With r2SCAN+SOC, we obtain for a $\mathrm{Ge_{C}}$ center (next to 3 Nb and 3 V) in TaNb$_4$VC$_3$ (space group P3m1, #156) (1 out of 12) a mean density of states in a window of roughly ±0.4 eV centred on E$_F$ of 0.524 states/eV per atom. Calculations on Mn$_2$Fe$_4$Co (space group R3m, #160) with MEAM (force field) yield a lowest optical-branch frequency at the BZ center (negative for an imaginary mode) of 42.12 1/cm. With DFT-r2SCAN, we obtain for a neutral Au-on-Ag antisite (next to 7 Ag, 2 Au and 2 Sn) in Au3Ag7Sn (space group P3m1) (33-atom cell) a mean density of states in a window of roughly ±0.4 eV centred on E$_F$ of 0.280 states/eV per atom. Calculations on a neutral Si vacancy (site 7 of 9) in Sn6GeSi9 (space group Cm) (48-atom cell) with DFT-PBEsol yield a largest displacement of a host atom of 2.181 angstrom. With HSE03+SOC, we obtain for Zr$_3$TiNb$_2$Sn$_2$Pb (space group Amm2, #38) (remark: doubtful: it includes the strain energy of another functional's geometry) a formation energy referenced to the P$\bar{6}$2m phases of Zr$_3$Ti$_3$Sn$_2$Pb and Zr$_3$Nb$_3$Sn$_2$Pb of -17.08 meV per atom. With OFR2, we obtain for a neutral Cu vacancy (next to 8 Al and 3 Co) in RuCoCu2Al6 (space group P3m1) (30-atom cell, from the pure elements) (remark: doubtful: it includes the strain energy of another functional's geometry) a formation energy of 1.35 eV. Calculations on a neutral Mg vacancy in D019 Mg3Y (space group P63/mmc) (24-atom cell) with DFT-r2SCAN yield an average outward relaxation of the first-neighbor shell around the defect of 0.005 angstrom and a largest displacement of a host atom of 0.338 angstrom. Calculations on CdSnO$_3$ (11$\bar{2}$0) (space group R3c, #161) (film thickness 11.1 Å) with r2SCAN+D3(BJ)-ATM yield an EA of 5.44 eV. Calculations on V2MnPd6 (space group C2/m) with SevenNet-l3i5 (machine-learned potential) yield a bulk modulus of 134 GPa. Calculations on zinc-blende BeSe (space group F-43m) with DFT-r2SCAN yield a bulk modulus of 80 GPa. Measurements on it find a bulk modulus of 92.2 GPa. With DFT-HSE06, we obtain for a neutral $\mathrm{Vac_{Ba}}$ center (site 2 of 2) in Ba$_3$Ti$_2$SnO$_9$ (space group P$\bar{3}$m1, #164) (30 atoms per supercell, pure elements as reference) (remark: doubtful: it includes the strain energy of another functional's geometry) a formation energy of 9.89 eV. Calculations on a sheet of ordered MoS$_{1.5}$Te$_{0.5}$ (space group C2/m, #12) (2 monolayers) with rVV10 (remark: doubtful) yield an average electron effective mass of 0.69 m0. Calculations on a $\mathrm{Si_{Te}}$ center (3-fold site) in GeBi$_2$Te$_4$ (space group R$\bar{3}$m, #166) (6.25% Si doping) with r2SCAN+rVV10 yield a net μ$_{spin}$ per cell of 0.001 μ_B and a maximum site-projected spin moment of 0.000 μ_B. Calculations on PbZn$_3$SSe$_3$ (space group Pmm2, #25) with DFT-r2SCAN yield a theoretical E$_{gap}$ of 0.98 eV. Calculations on a neutral $\mathrm{Vac_{Si}}$ center (site 3 of 7) in Sn$_3$Ge$_2$Si$_7$ (space group Cm, #8) (36 atoms per supercell, pure elements as reference) with DFT-HSE06 (remark: doubtful: it includes the strain energy of another functional's geometry) yield a formation energy of 0.49 eV. Calculations on a neutral $\mathrm{Vac_{Sr}}$ center in SrMg$_2$Zn$_2$In$_2$ (space group R$\bar{3}$m, #166) (periodic cell with 49 atoms) with DFT (LDA) yield a mean density of states in a window of roughly ±0.4 eV centred on E$_F$ of 0.335 states/eV per atom. Calculations on a neutral $\mathrm{Vac_{Sr}}$ center in Ba$_2$SrAg (space group R3m, #160) (periodic cell with 28 atoms) with DFT-r2SCAN yield an average outward relaxation of the first-neighbor shell around the defect of -1.117 angstrom and a largest displacement of a host atom of 1.127 angstrom. Calculations on a neutral $\mathrm{Cu_{W}}$ center in CaCuW$_2$O$_8$ (space group P$\bar{1}$, #2) (36 atoms per supercell, pure elements as reference) with r2SCAN+D3(BJ)-ATM (remark: doubtful: it includes the strain energy of another functional's geometry) yield a formation energy of 11.17 eV. With OFR2, we obtain for a neutral $\mathrm{Rh_{Ti}}$ center (next to 8 Ti) in Ti$_5$Rh$_3$ (space group Im$\bar{3}$m, #229) (supercell of 32 atoms, under rhodium-rich conditions) (remark: doubtful: it includes the strain energy of another functional's geometry) a formation energy of -2.35 eV. Calculations on a (010) film of Co$_5$Pt$_6$Cu (~11 Å thick ({110} of the parent tetragonal lattice)) with optB88-vdW yield a mean density of states in a window of roughly ±0.2 eV centred on E$_F$ of 1.214 states/eV per atom, a near-E$_F$ spin polarization of -63.74 % and a maximum site-projected spin moment of 1.979 μ_B. With SevenNet-l3i5 (machine-learned potential), we obtain for CaLaYAg (space group P4mm, #99) a Hill shear modulus of 14.15 GPa, an aggregate Young's modulus Y (VRH) of 37.29 GPa, an elastic constant C$_{11}$ of 57.94 GPa, an elastic constant C$_{12}$ of 22.24 GPa, an elastic constant C$_{13}$ of 24.58 GPa and an elastic constant C$_{33}$ of 48.77 GPa. Calculations on a neutral $\mathrm{Mg_{Ge}}$ center (8-fold site) in BaMg$_4$Ge$_3$ (space group P4/mmm, #123) (32 atoms per supercell, pure elements as reference) with DFT-HSE06 (remark: doubtful: it includes the strain energy of another functional's geometry) yield a formation energy of 2.47 eV. Calculations on ScNbO4 (space group Pnc2) with DFT-PBEsol yield a V/N of 11.6 A^3/atom. With HISS+SOC, we obtain for VTe$_4$ (100) (space group P4/mcc, #124) (film thickness 19.1 Å) (remark: doubtful: it includes the strain energy of another functional's geometry) a surface formation energy of 0.02 J/m^2. Calculations on a $\mathrm{Cl_{F}}$ center (4-fold site) in NaF$_3$ (space group R$\bar{3}$m, #166) (1 out of 24) with WC yield an energy of substitution of 0.77 eV. Calculations on a neutral Ba vacancy (15-fold site) in Ba2YB2O6Cl (space group P21/m) (48-atom cell) with MVS yield a net μ$_{spin}$ per cell of 2 μ_B and a maximum site-projected spin moment of 0.314 μ_B. With WC, we obtain for a $\mathrm{N_{O}}$ center (site 1 of 3) in AlHfNbO$_6$ (space group P4$_2$nm, #102) (8.33% N doping) a theoretical highest occupied to lowest unoccupied eigenvalue gap of 0.890 eV. With DFT-r2SCAN, we obtain for PdAu$_8$ (110) (space group I4/mmm, #139) (film thickness 6.1 Å) (remark: doubtful) a work function Φ of 5.13 eV. Calculations on TiMo$_3$N$_4$ (space group P6$_3$/mmc, #194) with DFT-HSE06 yield a bulk modulus of 371 GPa. With HSEsol, we obtain for Hf$_2$Ti$_4$In$_3$ (100) (space group C2/m, #12) (film thickness 13.8 Å) a work function Φ of 3.99 eV. With DFT-PBEsol, we obtain for Y$_2$Pt$_6$P (10$\bar{1}$1) (space group R$\bar{3}$m, #166) (film thickness 14.0 Å) a work function Φ of 4.23 eV. With DFT-HSE06, we obtain for MgGa2HfO6 (space group R3) a formation energy from the elements of -2.63 eV per atom.